Calculated properties

the reaction HI* → H* + I* on Al/Sc-terminated Al3Sc(111) precovered with 6.0 I per nm², 1.16 nm² cell by harmonic transition-state theory on r²SCAN+rVV10//rev-vdW-DF2 (remark: the same calculation in rev-vdW-DF2 missed its lab check on clean surfaces' barriers) → log10 of the forward rate constant in s⁻¹ (200 °C) 11.9, log10 of the forward rate constant in s⁻¹ (300 °C) 12.0, log10 of the forward rate constant in s⁻¹ (400 °C) 12.2, log10 of the backward rate constant in s⁻¹ (300 °C, per site at unit coverages) 1.2, log10 of the reaction probability per collision from the gas (300 °C, if the layer doesn't block it) -0.6
(100) facet of LiF, ligand transfer F* + Al(NMe2)3 → NMe2* + AlF(NMe2)2, which hands NMe2 to a top Li atom (originally bonded to 5 F), lateral cell area of 1.18 nm² by ωB97M-V//r²SCAN+rVV10 (remark: r2SCAN+rVV10 missed its lab check on barriers; a higher saddle may lie on the way; a lower path may exist; a surface atom is also pulled from its site; the saddle may be that of another motion) → activation barrier (from the adsorbed state) 2.58 eV, transition-state energy (relative to the separated reactants) 1.16 eV, reverse barrier (from the adsorbed products) 0.41 eV
HZO (space group Pc, #7), substitutional Fe impurity at the Hf site, polar orthorhombic phase, Hf and Zr in alternate (001) planes, charge +1, spin 5/2, about C1 symmetry, nucleus: Zr with 7 O at 2.03 to 2.25 Å, 3.31 Å from the atom with the most spin by PBEsol on HSE06 geometries (remark: hardly checked against measurements for such a metal; a lower, rearranged state exists; not a gapped ground state in this method; the isotropic part lacks core polarization) → axial ⁹¹Zr hyperfine coupling b (A∥ = a + 2b) -0.45 MHz
amorphous In-Ga oxide (In:Ga = 1:1), H atom (neighbours Ga at 1.60 Å (which has 3 O); nearest O at 2.67 and 2.68 Å) at an O vacancy holding one H (charge 0; as H on metal; the missing O was bonded to 1 In and 2 Ga; nearest metals Ga at 2.0 Å, Ga at 2.3 Å, In at 2.4 Å, In at 2.7 Å and In at 3.5 Å) by LAK on r²SCAN geometries (remark: a learned potential made the glass; this form is never the stable one in HSE06) → net s spin on the atom (in its PAW sphere) 0.012 electrons